Computed values

Calculations on trigonal W$_2$SSe$_3$ (space group P3m1, No. 156) with GFN1-xTB (tight binding) yield a V/N of 18.3 Å³/atom.
With GGA-PBE, we obtain for monoclinic Rb$_4$Si$_2$GeCS$_2$ (space group Cm, No. 8) (+2.4% uniaxial strain parallel to [100]) a strain energy of 1.283 meV per atom and a longitudinal stress in uniaxial tension (+) or compression (−) of 0.600 GPa.
Calculations on WAl4 (space group I4/m) (-2.4% biaxial strain in the (100) plane) with SevenNet-0 (machine-learned potential) yield a V/N of 15.1 Å³/atom.
With GLLB-SC, we obtain for monoclinic zirconium titanate (space group Cm, No. 8) (-1.6% uniaxial strain parallel to [010]) (remark: doubtful) a hole conductivity effective mass (directional harmonic mean) of 4.617 m_e.
Calculations on hexagonal aluminum phosphide (space group P6$_3$mc, No. 186) (keeping the AlAs lattice) with PET-OMAD-S (machine-learned potential) yield an elastic stiffness c44 of 35.42 GPa.
With HSE06 hybrid DFT, we obtain for orthorhombic strontium titanate (space group Amm2, No. 38) a calculated direct band gap of 3.925 eV. Experimentally, SrTiO3 (Pm-3m) has a smallest direct gap of 3.74 eV (photoelectrolysis quantum efficiency).
With PBE+D3(BJ), we obtain for orthorhombic tin monoxide (space group Pmn2$_1$, No. 31) (-2% uniaxial strain parallel to [001]) (remark: doubtful) a length of lattice vector c of 3.834 angstrom.
With PET-OMat-S+D3(BJ) (machine-learned potential), we obtain for rhombohedral Sb$_2$Se$_2$Te (space group R$\bar{3}$m, No. 166) (+1% isotropic strain within the (0001) plane) a strain energy of 1.150 meV per atom and a direction-averaged in-plane stress σ$_{ip}$ (positive for tension) of 0.603 GPa.
With r2SCAN meta-GGA, we obtain for tetragonal RuCoSnAl (space group P4mm, No. 99) (-2% isotropic strain within the (001) plane) a magnetic moment per atom of 0.16 μB per atom.
With MACE-MPA-0 (machine-learned potential), we obtain for Eu2GaAl3 (space group R-3m) (-1.5% biaxial strain in the (0001) plane) a strain energy of 4.159 meV per atom and a direction-averaged in-plane stress σ$_{ip}$ (positive for tension) of -2.099 GPa.
Calculations on rhombohedral In$_2$Ga$_3$Sb$_5$ (space group R3m, No. 160) with PET-MAD-S 1.6 (machine-learned potential) yield a formation energy from the elements of -0.22 eV atom⁻¹.
With GGA-PBE, we obtain for tetragonal Zn$_2$SSe (space group P$\bar{4}$m2, No. 115) (+1.2% uniaxial strain parallel to [001]) a frequency of the lowest Γ-point optical mode (negative values denote imaginary frequencies) of 69.94 cm^-1, a mean electronic dielectric constant ε$_∞$ of 6.625 and an orientationally averaged refractive index in the long-wavelength limit of 2.574.